Computed values

compound; space group; system; method; remark; surface formation energy [J m-2]
Co1 Ni1 Si4; Pmmn, #59; (100) facet, 3.8-Å-thick slab; r2SCAN; doubtful: it includes the strain energy of another functional's geometry; 1.68
As2 La1 Ru2; I4/mmm, #139; (100) facet, 4.2-Å-thick slab; PBEsol; -; 1.39